Simulation summary

RPBE predicts that Ge at the Σ5 (210)[001] symmetric tilt grain boundary in fcc Rh (one solute atom per 0.81 nm²) (remark: the same calculation in r2SCAN missed its lab check) has a minimum segregation energy over all sites, relative to a substitutional site in bulk Rh (negative if bound) of -0.78 eV.

r2SCAN predicts that Pd at the coincidence interface of Rh(111) with Ti-terminated TiN(111) (substituting on the most compressed Rh site, one solute atom per 1.00 nm², matched at 16:13 surface cells, rotated by 13.9°, TiN strained by -0.4% and -0.4%) (remark: not checked against measurements; an idealized interface, with no sites tried inside the TiN) has an energy of the segregated solute minus that of the solute on a substitutional site in bulk Rh of -0.12 eV.